TiAlN2 in I41/amd, #141, Cl_i defect, host N forced off its site and replaced there by Cl, exposed to 1 bar Cl2 gas, compound formation suppressed by r2SCAN+rVV10 on rescaled r2SCAN geometries (remark: not checked against measurements; the small cell strains the interstitial, raising its energy) => base-10 logarithm of the solid solubility of chlorine at 100 °C in atoms per matrix atom -105.4, base-10 logarithm of the solid solubility of chlorine at 400 °C in atoms per matrix atom -60.5, base-10 logarithm of the solid solubility of chlorine at 800 °C in atoms per matrix atom -39.6